Within TM, AlAg<sub>4</sub> [C2/m, No. 12] (constrained to the Ag<sub>4</sub>In lattice) is found to have a density of states within about 0.2 eV of the Fermi energy of 0.302 states/eV per atom.

Within HISS+SOC, SnGe<sub>2</sub>S<sub>5</sub>Te [P1, No. 1] (constrained to the Hf<sub>2</sub>SnS<sub>5</sub>Te lattice) is found to have a calculated minimum vertical band gap of 1.232 eV.

Within DFT (PBEsol), ZrSe [P6<sub>3</sub>/mmc, No. 194] is found to have a density of states within about 0.2 eV of the Fermi energy of 0.375 states/eV per atom, a free-carrier plasma energy averaged over all directions of 3.324 eV, a bare in-plane plasma frequency ω<sub>p</sub>,ab of 3.279 eV, a c-axis Drude plasma frequency of 3.412 eV, an orientation-averaged ρλ product of 23.76 10⁻¹⁶ Ω m² and an ab-plane ρ × λ of 24.55 10⁻¹⁶ Ω m².

PtTiS<sub>2</sub>Se<sub>2</sub> [P3m1, No. 156] (uniaxially strained by -1% along [1-100]) was studied in r2SCAN+D3(BJ), where its lattice parameter a equals 3.532 Å, its c equals 11.33 Å, its density ρ equals 6.269 g/cm³, its mean nearest-neighbour distance equals 2.442 Å, its minimum distance from Se to its nearest neighbors equals 2.467 Å and its longest Se–X distance (X = first-shell neighbor) equals 2.579 Å.

Within TM, LaSi<sub>2</sub>NbO<sub>8</sub> [I-4m2, No. 119] is found to have a heat of formation of -2.89 eV atom⁻¹.

TiCu3S4 [P-43m] was studied in SOGGA (remark: doubtful: the average over energy may be far from the value at the Fermi level itself, and can even change the other way), where its density of states within about 0.2 eV of the Fermi energy equals 0.948 states/eV per atom.

Within MN12-SX, HfSiC2 [P3m1] (+0.5% uniaxial strain along [0001]) is found to have a calculated band-gap energy of 2.00 eV.

Within DFT (r2SCAN), RbPBr<sub>6</sub> [C2/m, No. 12] is found to have an average electron effective mass of 0.59 mₑ.

Within hybrid DFT (HSE06), PtSr<sub>3</sub>O<sub>4</sub> [I4/mmm, No. 139] (constrained to the Ba<sub>3</sub>PtO<sub>4</sub> lattice) is found to have a calculated band-gap energy of 3.00 eV.

Within hybrid DFT (HSE06), Ta2MoGa [P4/mmm] is found to have a calculated band-gap energy of 0.00 eV.

AlIn<sub>4</sub>Ir<sub>4</sub>B [C2/m, No. 12] was studied in DFT (r2SCAN) (remark: doubtful: the cell and its end members may not have kept one structure), where its mixing energy relative to Ir<sub>2</sub>In<sub>2</sub>B and Ir<sub>2</sub>In<sub>2</sub>Al in the Immm structure equals -25.28 meV/atom.

Within r2SCAN+D3(BJ), Se<sub>2</sub>PtS<sub>6</sub> [C2/m, No. 12] is found to have a heat of formation of -0.01 eV atom⁻¹.